CsVS2O8 [P-3, #147], S(i)[0], vs. pure elements, 36 atoms/cell
functional: DFT (r2SCAN)
formation energy: 2.60 eV

AgIn8 [I4/mmm, #139]
functional: DFT (PBEsol)
remark: without LO-TO splitting
highest zone-center phonon frequency: 114 cm-1

NiSi [Pmmn], Al substituting for Si, 25% Al
functional: DFT (PBEsol)
density of states within about 0.4 eV of the Fermi level: 0.219 states/eV per atom

Sn3SSe5 [P31m, #157]
functional: rev-vdW-DF2
formation energy: -0.37 eV/atom

Ti3Nb2Ru5(110) slab [P2/m, #10], 11.2 Å slab
functional: DFT (r2SCAN)
surface energy: 2.72 J/m2

PtAgF6 [R-3, #148], Pt(Ag)[0], vs. pure elements, 32 atoms/cell
functional: SCAN+rVV10
remark: doubtful: it includes the strain energy of another functional's geometry
formation energy: 1.12 eV

MgRu2Sn2 [P4/mbm, #127], Sn(i)[0], vs. pure elements, 30 atoms/cell
functional: DFT (r2SCAN)
formation energy: 3.78 eV

V3Mo2 [R-3m], (11-20) surface, 8.5 Å film
functional: HISS
remark: doubtful: it includes the strain energy of another functional's geometry
surface energy: 3.08 J/m2

In2S3 [R-3c, #167], Co(In), 1 in every 12 substituted
functional: hybrid DFT (HSE06)
computed widest gap near the Fermi level: 1.723 eV
computed gap between filled and empty levels: 1.723 eV
measured: undoped In2S3 (I41/amd): band gap 2.1 eV

In5N2P3 [Cm], (010) surface, 3.9 Å film
functional: DFT (r2SCAN)
electron affinity: 3.74 eV

NbAu2 [Cmcm], Cu substituting for Au, 1 in 24
functional: r²SCAN+SOC
density of states within about 0.4 eV of the Fermi level: 0.547 states/eV per atom

ZrPt6Zn5 [Cmmm, #65]
functional: PET-OMAD-S (machine-learned potential)
remark: without LO-TO splitting
highest zone-center phonon frequency: 229 cm-1